Simulation summary

According to r2SCAN, an O atom (bonded to 3 Ga; 3.72 Å from the defect) at interstitial H (charge -1; as a hydroxyl; nearest metals Zn at 2.3 Å, Ga at 2.3 Å, In at 2.5 Å, Ga at 2.8 Å and Ga at 3.0 Å) in a-InGaZnO (In:Ga:Zn = 1:4:1) (remark: such values missed their lab check; a learned potential made the glass; metals trap two of the electrons, and in HSE06 such forms are almost never as stable as charge +1) has a NQCC C_Q for ¹⁷O of 4.10 MHz and a quadrupolar asymmetry of 0.53.
At the HSE06 on r2SCAN geometries level, an In atom (bonded to 6 O; 3.92 Å from the defect) at an O vacancy holding two H (charge 0; as two H on metals; the missing O was bonded to 2 Ga; nearest metals Ga at 1.7 Å, Ga at 1.9 Å, Ga at 2.6 Å, In at 3.4 Å and In at 3.5 Å) in indium gallium oxide (amorphous, 1 In per 2 Ga) (remark: such values missed their lab check, which had only other elements; a learned potential made the glass; includes a lasting rearrangement of the glass) shows an indium-115 quadrupolar coupling C_Q of -285 MHz.
According to HSE06, oxygen vacancy with incorporated nitrogen near the interface between amorphous ZrO2 and the amorphous Al2O3 beneath it (0.1 Å into the amorphous Al2O3 from interface 1) (remark: one site in one model; the defect moves or rebonds away from this site; a lower structure may be missing; an unsure charge correction; its depth differs with its charge; not checked against measurements) has an E_bind of N (isolated-atom reference, positive = stable against loss of the atom), EF at the amorphous ZrO2 VBM of 7.00 eV.
At the r2SCAN level, a pair made of arsenic-site oxygen and the aluminum vacancy in cubic AlAs (charge 0, C3v symmetry, local vibrational mode: the 2nd highest of 5) (remark: the ground state's spin is unsure; may lie within the host's longitudinal optical band) shows a harmonic wavenumber ν̃ of 415 cm^-1, an ω_harm (64-site cell, 1 k-point) of 416 cm^-1 and a harmonic vibrational frequency with ¹⁸O substituted for ¹⁶O at the defect O atom of 412 cm^-1.